MnIr$_4$Ge (#164) | r²SCAN | net magnetic moment 0.0 μB/atom
Ba$_2$La$_2$NiAs$_4$ (#10) | r²SCAN | net magnetic moment 0.0 μB/atom
AlZr$_3$N$_5$ (#62) | r²SCAN | net magnetic moment 0.0 μB/atom
Mn$_3$Ru$_4$Ir$_9$ (#166) | r²SCAN | net magnetic moment 0.0 μB/atom
Ni$_{12}$Ga$_7$GeAs$_4$ (#1) | r²SCAN | net magnetic moment 0.0 μB/atom
Ti$_2$VFe (#225) | PBEsol | net magnetic moment 0.0 μB/atom
MnFe (#59) | r²SCAN | net magnetic moment 0.0 μB/atom
HfHO (#115) | r²SCAN | net magnetic moment 0.0 μB/atom
CuSiO$_3$ (#62) | r²SCAN | net magnetic moment 0.0 μB/atom
Sc$_3$RhB$_2$ (#57) | PBEsol | net magnetic moment 0.0 μB/atom
LaVMn2 (P-3m1) | r²SCAN | net magnetic moment 0.0 μB/atom
Fe$_{11}$CuAl$_{22}$ (#99) | r²SCAN | net magnetic moment 0.0 μB/atom
LiSrCuO$_2$ (#91) | r²SCAN | net magnetic moment 0.0 μB/atom
MgCr$_2$S$_4$ (#227) | r²SCAN | net magnetic moment 0.9 μB/atom
Mg$_2$BeSiBPN$_6$ (#1) | r²SCAN | net magnetic moment 0.0 μB/atom
alpha-HgCrO$_4$ | r²SCAN | net magnetic moment 0.0 μB/atom